First-principles data

Task: estimate the RPBE on rescaled r2SCAN geometries result for a suspended (110)-oriented film, 0.68 nm in thickness, of Ir (Fm-3m, cubic) (5 atomic layers, with 9.5 Cl atoms/nm² adsorbed in an ordered layer on the top face, 300 K, current along [001]) (remark: not checked against measurements; functionals differ widely on its moments; the adsorbed atoms are so close that they probably repel and overlap).
Answer: ballistic conductance per width (Fermi level shifted by -0.2 eV) 9.84 G₀/nm, ballistic conductance per width (Fermi level shifted by -0.1 eV) 10.6 G₀/nm, ballistic conductance per width (Fermi level shifted by +0.1 eV) 9.46 G₀/nm and ballistic conductance per width (Fermi level shifted by +0.2 eV) 9.33 G₀/nm